ωB97M-V gives the gas-phase reaction NbI5 + NH3 → NbI4(NH2) + HI an absolute value of the TS imaginary frequency of 875 cm⁻¹, a transition-state N-H bond length (bond being broken) of 1.503 Å, a transition-state Nb-I bond length (bond being broken) of 3.695 Å, a r‡(I···H), forming of 1.770 Å and a r‡(Nb···N), forming of 2.066 Å.
PBE0-D3(BJ) gives the gas-phase reaction SiCl3OCH(CH2N(CH3)2)(CH3) → CH3N(CH3)CH2CHCH2 + SiCl3OH a transition-state imaginary frequency, given as a positive number of 1265 cm⁻¹, a breaking C-H bond distance at the TS of 1.248 Å, a breaking C-O bond distance at the TS of 2.184 Å and a d(O–H) at the transition state for the incipient bond of 1.463 Å.
PBE0-D3(BJ) predicts that the gas-phase reaction SiH3(NHEt) → SiH2 + EtNH2 has an absolute value of the TS imaginary frequency of 1560 cm⁻¹, a transition-state Si-H bond length (bond being broken) of 1.620 Å, a transition-state Si-N bond length (bond being broken) of 1.867 Å and a r‡(N···H), forming of 1.377 Å.
PBE0-D3(BJ) gives the gas-phase reaction Si(NEt2)4 + H2S → Si(NEt2)3(SH) + HNEt2 an absolute value of the TS imaginary frequency of 106 cm⁻¹, a transition-state S-H bond length (bond being broken) of 2.203 Å, a transition-state Si-N bond length (bond being broken) of 2.043 Å, a r‡(N···H), forming of 1.027 Å and a r‡(Si···S), forming of 2.660 Å.
PBE0-D3(BJ) predicts that the gas-phase reaction BMe2(NiPr2) → BHMe2 + iPrN=CMe2 has an absolute value of the TS imaginary frequency of 199 cm⁻¹, a transition-state C-H bond length (bond being broken) of 2.011 Å, a transition-state B-N bond length (bond being broken) of 1.781 Å and a r‡(B···H), forming of 1.237 Å.
PBE0-D3(BJ) gives the gas-phase reaction W(OMe)6 + NH3 → W(NH2)(OMe)5 + MeOH an absolute value of the TS imaginary frequency of 663 cm⁻¹, a transition-state N-H bond length (bond being broken) of 1.324 Å, a transition-state W-O bond length (bond being broken) of 2.288 Å, a r‡(O···H), forming of 1.130 Å and a r‡(W···N), forming of 2.171 Å.
PBE0-D3(BJ) gives the gas-phase reaction AlH2(OiPr) → AlH2(OH) + propene an absolute value of the TS imaginary frequency of 1812 cm⁻¹, a transition-state C-H bond length (bond being broken) of 1.326 Å, a transition-state O-C bond length (bond being broken) of 1.994 Å and a r‡(O···H), forming of 1.319 Å.
PBE0-D3(BJ) predicts that the gas-phase reaction SiCl2I2 → SiCl2 + I2 has a transition-state imaginary frequency, given as a positive number of 342 cm⁻¹, a shortest Si-I distance in the transition state (breaking bond) of 2.640 Å, a longest Si-I distance in the transition state (breaking bond) of 3.860 Å and an I–I distance at the transition state (forming bond) of 2.864 Å.